First-principles data

1. ytterbium bismuth ruthenium oxide Yb3BiRu4O14 [R-3m]: HSE06 hybrid DFT calculated band-gap energy 1.12 eV
2. Y-Cu-Ga compound Y2CuGa2 [P4/mbm]: r2SCAN meta-GGA magnetic moment 0.06 μB/atom
3. C10H10Cl2CuN2 [P21/c]: r2SCAN+rVV10 electron effective mass m_e* along the c direction 11 mₑ, electron effective mass m_e* along the b direction 40 mₑ
4. Zr-Co-Pt compound Zr7Co2Pt2 [Imm2]: r2SCAN meta-GGA formation energy -0.47 eV atom⁻¹
5. rubidium neptunium fluoride RbNp2F11 [Ibam]: r2SCAN+U formation energy -3.47 eV atom⁻¹
6. Fe3NiSi4 [R3]: r2SCAN meta-GGA single-crystal elastic constant C11 412 GPa, single-crystal elastic constant C12 134 GPa, single-crystal elastic constant C13 129 GPa, single-crystal elastic constant C33 430 GPa, single-crystal elastic constant C44 129 GPa, single-crystal elastic constant C14 -7.8 GPa
7. LaPt4Ga [Cmmm]: r2SCAN meta-GGA ρ × λ (worst axis) 20.0 ×10⁻¹⁶ Ω m²
8. Ba-Mg-In-Al compound Ba2Mg3In4Al [P-4m2]: r2SCAN meta-GGA reflectance at 450 nm 60 %, reflectance at 550 nm 55 %, reflectance at 633 nm 51 %, reflectance at 650 nm 50 %